DFT results

crystal, system, method, remark, result
a-In-Zn-O (cation ratio In:Zn = 1:3), "O atom (bonded to 2 In and 2 Zn; 2.99 Å from the defect) at interstitial H (charge +1; as a hydroxyl; nearest metals Zn at 2.4 Å, Zn at 2.4 Å, Zn at 2.6 Å, Zn at 2.6 Å and In at 2.6 Å)", DFT (r2SCAN), such values missed their lab check; a learned potential made the glass, NQCC C_Q for ¹⁷O 2.76 MHz; quadrupolar asymmetry 0.57
amorphous In-Ga-Zn oxide (In:Ga:Zn = 4:2:3), "O atom (neighbours In at 2.09 Å (which has 6 O), In at 2.10 Å (5 O), In at 2.22 Å (5 O); 2.62 Å from the defect) at an O vacancy holding one H (charge -1; as H on metal; the missing O was bonded to 3 In and 1 Zn; nearest metals In at 2.0 Å, In at 2.0 Å, Zn at 2.3 Å, In at 2.7 Å and Zn at 3.2 Å)", HSE06 on r2SCAN geometries, "such values missed their lab check; a learned potential made the glass; it may ionize in a larger cell; metals trap two of the electrons, and in HSE06 such forms are almost never as stable as charge +1; the sign means little, as η is near 1", NQCC C_Q for ¹⁷O -3.94 MHz; quadrupolar asymmetry 0.98
a-Ga-Zn-O (cation ratio Ga:Zn = 5:1), "O atom (bonded to 3 Ga; 2.49 Å from the defect) at an O vacancy holding two H (charge 0; as two H on metals; the missing O was bonded to 3 Ga; nearest metals Ga at 1.7 Å, Ga at 1.9 Å, Ga at 2.0 Å, Ga at 3.2 Å and Zn at 3.2 Å)", LAK on r2SCAN geometries, such values missed their lab check; a learned potential made the glass; includes a lasting rearrangement of the glass, NQCC C_Q for ¹⁷O 5.20 MHz
a-Ga-Zn-O (cation ratio Ga:Zn = 2:1), "O atom (bonded to 2 Ga and 1 Zn; 3.50 Å from the defect) at an O vacancy holding two H (charge 0; as two H on metals; the missing O was bonded to 2 Ga and 1 Zn; nearest metals Ga at 2.0 Å, Zn at 2.0 Å, Ga at 2.3 Å, Ga at 3.2 Å and Ga at 3.2 Å)", LAK on r2SCAN geometries, "such values missed their lab check; a learned potential made the glass; the sign means little, as η is near 1", NQCC C_Q for ¹⁷O -4.87 MHz
a-In-Ga-O (cation ratio In:Ga = 1:2), "O atom (bonded to 1 In and 2 Ga at 1.85 to 2.14 Å), no defects, quench #3", LAK on r2SCAN geometries, such values missed their lab check; a learned potential made the glass, NQCC C_Q for ¹⁷O 3.99 MHz
"In-Ga-Zn oxide (amorphous, 1:1:2 metal atomic ratio)", "O atom (bonded to 4 Zn at 1.93 to 2.06 Å), no defects, quench #8", r2SCAN with semicore states, such values missed their lab check; a learned potential made the glass, NQCC C_Q for ¹⁷O -2.63 MHz
amorphous Ga-Zn oxide (Ga:Zn = 1:5), "O atom (bonded to 4 Zn; 3.57 Å from the defect) at an O vacancy (charge +2; the missing O was bonded to 2 Ga and 1 Zn; nearest metals Ga at 2.1 Å, Zn at 2.6 Å, Zn at 3.0 Å, Ga at 3.3 Å and Zn at 3.4 Å)", HSE06 on r2SCAN geometries, such values missed their lab check; a learned potential made the glass, NQCC C_Q for ¹⁷O -1.44 MHz
"In-Ga-Zn oxide (amorphous, 5:1:6 metal atomic ratio)", "O atom (bonded to 2 In and 2 Zn; 3.52 Å from the defect) at an O vacancy with one H 2.4 Å away (charge -1; as H on metal; the missing O was bonded to 1 In and 2 Zn; the metals nearest to the vacant site are Zn at 1.5 Å, Zn at 1.6 Å, In at 2.4 Å, Zn at 2.8 Å and Zn at 2.9 Å)", LAK on r2SCAN geometries, "such values missed their lab check; a learned potential made the glass; it may ionize in a larger cell; metals trap two of the electrons, and in HSE06 such forms are almost never as stable as charge +1; the sign means little, as η is near 1", NQCC C_Q for ¹⁷O -2.47 MHz
a-In-Zn-O (cation ratio In:Zn = 1:1), "O atom (bonded to 2 In and 2 Zn at 1.97 to 2.20 Å), no defects, quench #7", LAK on r2SCAN geometries, such values missed their lab check; a learned potential made the glass, NQCC C_Q for ¹⁷O -2.02 MHz
"In-Ga-Zn oxide (amorphous, 1:2:1 metal atomic ratio)", "O atom (bonded to 2 In and 1 Ga; 3.21 Å from the defect) at an O vacancy (charge 0; the missing O was bonded to 2 In and 1 Ga; nearest metals Zn at 1.5 Å, Ga at 1.8 Å, In at 2.2 Å, In at 2.4 Å and In at 3.7 Å)", HSE06 on r2SCAN geometries, such values missed their lab check; a learned potential made the glass, NQCC C_Q for ¹⁷O 6.37 MHz
"InGaZnO₄ (amorphous, quench rate = 270 K/ps)", "O atom (bonded to 1 In, 1 Ga and 2 Zn; 3.17 Å from the defect) at interstitial H (charge -1; as a hydroxyl; nearest metals In at 2.4 Å, In at 2.6 Å, Zn at 2.6 Å, Zn at 2.8 Å and Ga at 2.9 Å)", DFT (r2SCAN), "such values missed their lab check; a learned potential made the glass; it may ionize in a larger cell; metals trap two of the electrons, and in HSE06 such forms are almost never as stable as charge +1; includes a lasting rearrangement of the glass", NQCC C_Q for ¹⁷O -3.28 MHz; quadrupolar asymmetry 0.45
"In-Ga-Zn oxide (amorphous, 2:1:3 metal atomic ratio)", "O atom (bonded to 1 In and 2 Zn; 3.13 Å from the defect) at interstitial H (charge +1; as a hydroxyl; nearest metals In at 2.5 Å, Zn at 2.6 Å, In at 2.6 Å, Zn at 2.7 Å and Zn at 2.8 Å)", HSE06 on r2SCAN geometries, such values missed their lab check; a learned potential made the glass, NQCC C_Q for ¹⁷O 4.19 MHz
amorphous In-Ga-Zn oxide (In:Ga:Zn = 3:1:2), "O atom (bonded to 2 In, 1 Ga and 1 Zn; 3.16 Å from the defect) at an O vacancy with one H 2.0 Å away (charge -1; as H on metal; the missing O was bonded to 3 In; the metals nearest to the vacant site are In at 1.7 Å, In at 1.7 Å, In at 2.2 Å, Ga at 3.6 Å and Ga at 3.6 Å)", DFT (r2SCAN), "such values missed their lab check; a learned potential made the glass; metals trap two of the electrons, and in HSE06 such forms are almost never as stable as charge +1", NQCC C_Q for ¹⁷O 4.35 MHz; quadrupolar asymmetry 0.45
a-In-Ga-O (cation ratio In:Ga = 2:1), "O atom (bonded to 2 In and 1 Ga; 3.80 Å from the defect) at an O vacancy holding one H (charge +1; as H on metal; the missing O was bonded to 2 In and 1 Ga; nearest metals Ga at 1.9 Å, In at 2.1 Å, In at 2.2 Å, In at 3.4 Å and In at 3.6 Å)", DFT (r2SCAN), such values missed their lab check; a learned potential made the glass, NQCC C_Q for ¹⁷O 4.77 MHz; quadrupolar asymmetry 0.55
a-In-Ga-O (cation ratio In:Ga = 1:1), "O atom (bonded to 3 In; 3.59 Å from the defect) at interstitial H (charge -1; as a hydroxyl; nearest metals Ga at 2.3 Å, Ga at 2.5 Å, In at 2.5 Å, In at 3.2 Å and In at 3.2 Å)", LAK on r2SCAN geometries, "such values missed their lab check; a learned potential made the glass; metals trap two of the electrons, and in HSE06 such forms are almost never as stable as charge +1; includes a lasting rearrangement of the glass", NQCC C_Q for ¹⁷O 5.09 MHz
a-Ga-Zn-O (cation ratio Ga:Zn = 1:2), "O atom (bonded to 1 Ga and 2 Zn; 3.56 Å from the defect) at interstitial H (charge -1; as a hydroxyl; nearest metals Ga at 2.4 Å, Zn at 2.4 Å, Zn at 2.5 Å, Zn at 2.6 Å and Zn at 2.7 Å)", HSE06 on r2SCAN geometries, "such values missed their lab check; a learned potential made the glass; metals trap two of the electrons, and in HSE06 such forms are almost never as stable as charge +1", NQCC C_Q for ¹⁷O 5.67 MHz
amorphous Ga-Zn oxide (Ga:Zn = 1:1), "O atom (bonded to 2 Ga and 1 Zn; 3.38 Å from the defect) at an O vacancy (charge +2; the missing O was bonded to 2 Ga and 1 Zn; nearest metals Zn at 1.8 Å, Ga at 2.0 Å, Ga at 2.4 Å, Ga at 3.0 Å and Zn at 3.2 Å)", LAK on r2SCAN geometries, such values missed their lab check; a learned potential made the glass, NQCC C_Q for ¹⁷O 5.37 MHz
"In-Ga-Zn oxide (amorphous, 1:4:1 metal atomic ratio)", "O atom (bonded to 1 In, 2 Ga and 1 Zn at 1.92 to 2.44 Å), no defects, quench #7", LAK on r2SCAN geometries, "such values missed their lab check; a learned potential made the glass; the sign means little, as η is near 1", NQCC C_Q for ¹⁷O -2.74 MHz
"In-Ga-Zn oxide (amorphous, 2:3:1 metal atomic ratio)", "O atom (neighbours Ga at 1.85 Å (which has 5 O), In at 2.09 Å (4 O), In at 2.12 Å (6 O); 3.87 Å from the defect) at interstitial H (charge -1; as H on metal; nearest metals Ga at 1.6 Å, In at 2.0 Å, Zn at 3.0 Å, Ga at 3.1 Å and In at 3.5 Å)", DFT (r2SCAN), such values missed their lab check; a learned potential made the glass; usually not the lowest form at this charge; includes a lasting rearrangement of the glass, NQCC C_Q for ¹⁷O 4.77 MHz; quadrupolar asymmetry 0.44
amorphous In-Zn oxide (In:Zn = 1:2), "O atom (bonded to 1 In and 3 Zn; 2.90 Å from the defect) (the higher in coupling of 2 such) at an O vacancy holding two H (charge +2; as one H on metal and a hydroxyl; the missing O was bonded to 1 In and 3 Zn; nearest metals Zn at 1.9 Å, Zn at 2.0 Å, In at 2.2 Å, Zn at 2.2 Å and Zn at 2.8 Å)", HSE06 on r2SCAN geometries, such values missed their lab check; a learned potential made the glass, NQCC C_Q for ¹⁷O -1.37 MHz
amorphous In-Ga-Zn oxide (In:Ga:Zn = 3:1:1), "O atom (bonded to 3 In and 1 Zn; 2.51 Å from the defect) at an O vacancy with one H 2.2 Å away (charge -1; as H on metal; the missing O was bonded to 4 In; the metals nearest to the vacant site are In at 1.8 Å, In at 2.0 Å, In at 2.4 Å, In at 2.6 Å and In at 3.7 Å)", HSE06 on r2SCAN geometries, "such values missed their lab check; a learned potential made the glass; it may ionize in a larger cell; metals trap two of the electrons, and in HSE06 such forms are almost never as stable as charge +1", NQCC C_Q for ¹⁷O 2.51 MHz
"In-Ga-Zn oxide (amorphous, 4:1:1 metal atomic ratio)", "O atom (bonded to 2 In, 1 Ga and 1 Zn; 3.40 Å from the defect) at an O vacancy holding one H (charge +1; as H on metal; the missing O was bonded to 2 In, 1 Ga and 1 Zn; nearest metals Ga at 1.6 Å, Zn at 2.1 Å, In at 2.4 Å, In at 2.5 Å and Ga at 3.2 Å)", HSE06 on r2SCAN geometries, such values missed their lab check; a learned potential made the glass, NQCC C_Q for ¹⁷O 1.60 MHz
"In-Ga-Zn oxide (amorphous, 1:3:6 metal atomic ratio)", "O atom (bonded to 1 Ga and 2 Zn; 3.69 Å from the defect) at interstitial H (charge +1; as a hydroxyl; nearest metals Ga at 2.5 Å, Zn at 2.6 Å, In at 3.0 Å, Zn at 3.0 Å and Zn at 3.1 Å)", LAK on r2SCAN geometries, such values missed their lab check; a learned potential made the glass, NQCC C_Q for ¹⁷O 3.17 MHz
amorphous Ga2O3, "O atom (bonded to 3 Ga; 2.48 Å from the defect) at an O vacancy (charge +2; the missing O was bonded to 3 Ga; nearest metals Ga at 1.9 Å, Ga at 2.4 Å, Ga at 2.7 Å, Ga at 3.0 Å and Ga at 3.2 Å)", HSE06 on r2SCAN geometries, such values missed their lab check; a learned potential made the glass, NQCC C_Q for ¹⁷O 7.11 MHz